CuO (cupric oxide) [P4_2/mmc] was studied in DFT-PBEsol, where its density equals 6.19 g/cm³ and its states at Fermi level equals 0.55 per eV per atom. In the lab, CuO (C2/c) shows a density of 6.515 g/cm³ (single crystal, X-ray density, X-ray diffraction). Cs2PtI6 [Fm-3m] was studied in HSE06 under pressure (with r2SCAN+rVV10's cells and pressures), where its HSE06 gap's slope with the logarithm of the volume equals 3.03 eV and its least direct HSE06 gap's slope with the logarithm of the volume equals 2.93 eV. Within r2SCANh, NaZnAlN2 [P3m1] is found to have an energy of formation of -0.66 eV/atom. RbMnWBr6 [Pmma] was studied in r2SCAN+U+rVV10, where its net moment equals 0.89 μB/atom. Within DFT-r2SCAN, Ca2Hg3Tl3 [Pn-3m] is found to have a volume of 26.3 Å³/atom. Within DFT-r2SCAN, Mg4P2Te [Fd-3m] is found to have a net moment of 0.00 μB/atom. Lu3Os4Ge2 [P-62m] was studied in DFT-r2SCAN, where its net moment equals 0.00 μB/atom. HgAlCrF5 [Imma] was studied in r2SCAN+U, where its density equals 4.62 g/cm³ and its energy above competing phases equals 44 meV/atom.